- W(110)–Zr-ended orthorhombic perovskite-type SrZrO<sub>3</sub>(101) interface: r2SCAN+rVV10 with HSE06 band edges n-type Schottky barrier 1.59 eV